r2SCAN run on (100) ReAl12 surface (space group No. 204) finished: E_vac − E_F = 4.02 eV